Calculated properties

Task: estimate the LDA result for ordered NiGe$_{0.5}$Si$_{0.5}$(100) surface (space group #4) (4.5 Å film).
Answer: workfunction 4.85 eV

Task: estimate the GGA-PBEsol result for a two-dimensional crystal of HfTaSe$_{4}$ (hafnium tantalum selenide).
Answer: workfunction 4.88 eV

Task: estimate the r²SCAN result for the (100) surface of In (space group I4/mmm) (3.8 Å film) (remark: doubtful).
Answer: workfunction 3.79 eV
In experiments on In (I4/mmm), the work function is 4.09 eV (polycrystal, photoelectric effect).

Q: What does PBE+D3(BJ) give for a two-dimensional crystal of CuSnO$_{2}$ (copper tin oxide) (space group #99) (4 layers) (remark: doubtful)?
A: The workfunction is 5.03 eV.

Task: estimate the GGA-PBEsol result for a neutral Ge-on-P antisite (site 3 of 3) in a sheet of GeP (36-atom cell).
Answer: workfunction 5.53 eV

Task: estimate the GGA-PBEsol result for ordered W$_{0.5}$Mo$_{0.5}$N(11$\bar{2}$0) surface (space group #156) (4.4 Å film).
Answer: workfunction 3.72 eV

Q: What does GGA-PBEsol give for the (010) face of TaWMo intermetallic (space group #42) (9.2 Å film)?
A: The workfunction is 4.75 eV.

Q: What does rSCAN give for B20 CoSi(001) surface (space group #198) (6.6 Å film)?
A: The workfunction is 4.65 eV.
As measured, CoSi (P213) has a work function of 4.87 eV (polycrystal).